DFT results

transition-state theory on rev-vdW-DF2//r2SCAN+rVV10 predicts that the reaction C2H3O2* → CH3* + CO2 at a full inhibitor layer of acetic acid (bound by AcOH + OH* → C2H3O2* + H2O; 3.8 per nm²) on Ru(0001) surface covered by disordered RuO$_{2}$ with 3.8 OH/nm² (Ru native-oxide model) (surface cell area 1.57 nm²) (remark: r2SCAN+rVV10 missed its lab check on layers' densities and losses; its electronic state is in doubt; one patch of a glass that a learned potential made) has an E$_{A}$ (Arrhenius) for volatile product desorption at 250 °C of 0.44 eV and a base-10 logarithm of the product desorption rate constant in s⁻¹ at 250 °C of 11.1.
transition-state theory on optB88-vdW//r2SCAN+rVV10 gives the reaction [C6H6N]* + HfCl4 → Cl* + [C6H6N]HfCl3 at a full inhibitor layer of aniline (bound by aniline + NH2* → C6H6N* + NH3; 3.8 per nm²) on monoclinic HfO$_{2}$(001) after amination to coverages of 3.8 nm⁻² bridging NH$_{2}$ and 3.8 nm⁻² bridging OH (at a gas pressure of 10 Pa, in a 1.06 nm² simulation cell) (remark: not checked against measurements; in the adsorbed product the ligand only bridges to the surface; the slab has a lower form; with estimated vibrations) an E$_{A}$ (Arrhenius) for volatile product desorption at 250 °C of 1.47 eV and a base-10 logarithm of the product desorption rate constant in s⁻¹ at 250 °C of 5.1.